Within PET-OMat-S (machine-learned potential), SrAlSi (space group P-6m2) is found to have a heat of formation of -0.39 eV atom⁻¹.
AlGaPN (space group Pm) was studied in GGA-PBE (remark: doubtful: it includes the strain energy of another functional's geometry), where its heat of formation equals -0.55 eV atom⁻¹.
In7GaTeSe7 (space group P3m1) was studied in LDA (remark: doubtful: it includes the strain energy of another functional's geometry), where its heat of formation equals -0.45 eV atom⁻¹.
TiSn3Te8 (space group R-3m) was studied in vdW-DF-cx (remark: doubtful: it includes the strain energy of another functional's geometry), where its heat of formation equals -0.22 eV atom⁻¹.
Within GGA-PBE, Li17Ni3Sn6 (space group P31m) is found to have a heat of formation of -0.32 eV atom⁻¹.
ZrTi2Ta2N5 (space group R3m) was studied in WC (remark: doubtful: it includes the strain energy of another functional's geometry), where its heat of formation equals -1.58 eV atom⁻¹.
Within GGA-PBE, BaPbSn2O6 (space group P4/nbm) is found to have a heat of formation of -1.77 eV atom⁻¹.
Al2NP (space group P-6m2) was studied in r²SCAN (remark: doubtful: it includes the strain energy of another functional's geometry), where its heat of formation equals -0.04 eV atom⁻¹.
CdBiS2Br (space group C2/m) was studied in PET-OMAD-S (machine-learned potential), where its heat of formation equals -0.64 eV atom⁻¹.
Within PET-OMat-S (machine-learned potential), ZnSnCTe (space group I212121) is found to have a heat of formation of 0.44 eV atom⁻¹.
Within r²SCAN, WNbO4 (space group Pmmm) (remark: doubtful: it includes the strain energy of another functional's geometry) is found to have a heat of formation of -2.29 eV atom⁻¹.
Within GGA-PBEsol, SnSi2Ge3 (space group I-4m2) (remark: doubtful: it includes the strain energy of another functional's geometry) is found to have a heat of formation of 0.07 eV atom⁻¹.
WVS2Se2 (space group P3m1) was studied in LDA (remark: doubtful: it includes the strain energy of another functional's geometry), where its heat of formation equals -0.85 eV atom⁻¹.
Within rev-vdW-DF2, Ge2SbGaTe5 (space group P3m1) is found to have a heat of formation of -0.12 eV atom⁻¹.
Within r2SCAN+D3(BJ), VPF (space group Cmmm) (remark: not the ground state; doubtful: it includes the strain energy of another functional's geometry) is found to have a heat of formation of -1.41 eV atom⁻¹.
Within LDA, RhFeCoSi (space group F-43m) is found to have a heat of formation of -0.34 eV atom⁻¹.
LaTiAl2O6 (space group I-42m) was studied in GGA-PBE, where its heat of formation equals -2.94 eV atom⁻¹.
ScGaN2 (space group Pmmn) was studied in GGA-PBE, where its heat of formation equals -0.92 eV atom⁻¹.
Within BLYP, TaMn4Al8 (space group I4/mmm) is found to have a heat of formation of -0.25 eV atom⁻¹.
In the lab, Au5Sn (R32) shows a formation enthalpy of -34.8 kJ/mol (ζ′, hcp). Au5Sn (space group R32) was studied in GGA-PBEsol, where its heat of formation equals -0.06 eV atom⁻¹.
Cu3PAs (space group P-6m2) was studied in rev-vdW-DF2 (remark: doubtful: it includes the strain energy of another functional's geometry), where its heat of formation equals 0.21 eV atom⁻¹.
Within LDA, SrCaPb2O6 (space group Imm2) is found to have a heat of formation of -2.09 eV atom⁻¹.
Within GGA-PBE, HfTaNi6 (space group P-6m2) is found to have a heat of formation of -0.43 eV atom⁻¹.
Within rev-vdW-DF2, Zr4SSeTe6 (space group Pm) is found to have a heat of formation of -0.94 eV atom⁻¹.